First-principles data

Crystal, Symmetry, Case, measured, Method, Remark, Result
orthorhombic TiNiSi, -, -, -, DFT (PBE), -, formation energy -0.8 eV/atom
Ta3HfMn2Sb2 (tantalum hafnium manganese antimonide), "Pm, monoclinic", -, -, vdW-DF, -, magnetic moment per atom 0.4 μB/atom
beta-tin Si, -, "(001) facet, 4.0 Å thin film", Si (Fd-3m): surface energy = 1.23 J/m² ({111} implied), SCC-DFTB (tight binding), doubtful, surface formation energy 1.0 J m-2
Mg3Ag5, C222, -, -, DFT (PBEsol), -, DOS near EF (about ±0.4 eV) 0.286 states/eV per atom
W2V2S5Te3, "Cm, monoclinic", -, -, r²SCAN+rVV10, -, computed Eg 0.0 eV
Ag2GaAlO4, P-3m1, "Si substituting for Ga, 1 in 4", -, DFT (PBEsol), -, ΔE_sub -1.4 eV
rhombohedral GeSe, R3m, "neutral Se vacancy, 32-atom cell, Ge-rich", -, DFT (LDA), doubtful: it includes the strain energy of another functional's geometry, ΔEf 1.9 eV
ZnCd2WN4 (zinc cadmium tungsten nitride), "Pc, monoclinic", -, -, DFT (LDA), doubtful: it includes the strain energy of another functional's geometry, excess enthalpy over a mechanical mixture of Pmn21 Zn3WN4 and Pmn21 Cd3WN4 0.284 meV/atom